Computed values

Q: What does DFT-r2SCAN give for Ti3Fe9Ge4 (Pm-3m)?
A: The maximum local moment m_max is 2.54 μB, the saturation magnetization is 0.12 T, the abs((N_↑ − N_↓)/(N_↑ + N_↓)) at EF is 2 % and the min(E_non-FM) − EFM is -40 meV per magnetic atom.

Q: What does DFT-r2SCAN give for MnNiS2 (P-3m1)?
A: The maximum local moment m_max is 4.16 μB, the saturation magnetization is 0.57 T and the min(E_non-FM) − EFM is 44 meV per magnetic atom.

Q: What does DFT-HSE06 give for Sm2MnTcO6 (P21/c) (remark: 4f moments left out)?
A: The maximum local moment m_max is 4.17 μB, the saturation magnetization is 0.19 T and the min(E_non-FM) − EFM is -75 meV per magnetic atom.

Q: What does r²SCAN+U give for Na3Fe2PdO6 (C2/m)?
A: The maximum local moment m_max is 3.98 μB, the saturation magnetization is 0.00 T and the min(E_non-FM) − EFM is -13 meV per magnetic atom.

Task: estimate the r²SCAN+U result for NeCoF3 (I4/mcm).
Answer: maximum local moment m_max 3.09 μB, saturation magnetization 0.00 T and min(E_non-FM) − EFM -199 meV per magnetic atom

Q: What does DFT-PBE give for CsFeSe2 (Immm)?
A: The maximum local moment m_max is 2.88 μB, the saturation magnetization is 0.00 T and the min(E_non-FM) − EFM is -372 meV per magnetic atom.

Q: What does r²SCAN+rVV10 give for RuCsBrF5 (P21/m)?
A: The maximum local moment m_max is 1.48 μB, the saturation magnetization is 0.00 T and the min(E_non-FM) − EFM is -36 meV per magnetic atom.

Task: estimate the DFT-r2SCAN result for Eu3CaN2Br2 (Cm).
Answer: maximum local moment m_max 6.68 μB, saturation magnetization 1.39 T, abs((N_↑ − N_↓)/(N_↑ + N_↓)) at EF 100 % and min(E_non-FM) − EFM 2 meV per magnetic atom

Task: estimate the DFT-r2SCAN result for Rh3RuFe4 (P4/mmm).
Answer: maximum local moment m_max 3.45 μB, saturation magnetization 1.96 T, abs((N_↑ − N_↓)/(N_↑ + N_↓)) at EF 55 % and min(E_non-FM) − EFM 39.8 meV per magnetic atom

Q: What does DFT-r2SCAN give for UVS3 (Pnma)?
A: The maximum local moment m_max is 2.16 μB and the saturation magnetization is 0.59 T.

Task: estimate the r²SCAN+U result for NiCrF6 (I4/m).
Answer: maximum local moment m_max 1.74 μB, saturation magnetization 0.44 T and min(E_non-FM) − EFM 12 meV per magnetic atom

Task: estimate the r²SCAN+U result for CoCsF4 (P4/nmm).
Answer: maximum local moment m_max 3.07 μB, saturation magnetization 0.00 T and min(E_non-FM) − EFM -106 meV per magnetic atom